Calculated properties

Formula; Symmetry; System; Functional; Result
La2Sc2Sn2N; I4/mmm; on the lattice of La2Sc2Ge2N; HSE; calculated VBM–CBM gap 0.0 eV
ordered AuMg0.5Zn0.5; P4/mmm; -; SOGGA; minimum optical phonon frequency ω_min at the Γ point (imaginary modes negative) 68.28 cm⁻¹
CrRbS2; R3m; -; PBEsol0; minimum optical phonon frequency ω_min at the Γ point (imaginary modes negative) 89.43 cm⁻¹
Ga3CuAs2Se2; P-4m2; -; HSE; atomic volume 23 Å³/atom
barium zincate; R-3m; P = 2 GPa; PET-OMAD-S (machine-learned potential); "direction-averaged lattice contribution to the thermal conductivity at room temperature 7.077 W/(m·K); κL (⊥ c, 300 K) 6.555 W/(m·K); lattice thermal conductivity parallel to c (300 K) 8.122 W/(m·K); lattice thermal conductivity (κxx + κyy + κzz)/3 at room temperature with one isotope per element 7.127 W/(m·K)"
Zn2Cd3Se3STe; Cm; +1% [010] uniaxial strain; Stillinger-Weber (force field); minimum optical phonon frequency ω_min at the Γ point (imaginary modes negative) 60.07 cm⁻¹
La2Fe2Si2C; C2/m; -; HSE; ΔEf -0.2 eV atom⁻¹
RhLiSe2; P-3m1; -; HSE; calculated VBM–CBM gap 1.3 eV
BaMg2SbBi; P3m1; -; DFT-LDA; minimum optical phonon frequency ω_min at the Γ point (imaginary modes negative) 60.88 cm⁻¹
Ag4Ge2S4TeSe; Cm; -; GGA-PBEsol; bulk modulus B0 59 GPa
ZnHg2MgTe4; P3m1; +3.38% [11-20]/[0001] shear strain; GGA-PBEsol; "strain-induced change in total energy 1.317 meV per atom; shear stress σs 0.383 GPa"
SiGe3S6Se2; P1; -; DFT-LDA; hole effective mass mh* harmonically averaged over directions 1.664 m0
MnMo2V; F-43m; -; vdW-DF3-opt2; "aggregate compressional wave velocity VP 6.734 km s⁻¹; aggregate shear-wave velocity VS 3.594 km s⁻¹; θD from elastic constants 500.4 K"
SrCaTe6; P-4; -; GGA-PBEsol; me* 0.17 m0
BaZn; Pm-3m; -; r²SCAN+D4; atomic volume 33 Å³/atom
Pb3Ge11; R3m; -; r²SCAN; N(E) within ~0.4 eV of EF 0.113 states/eV per atom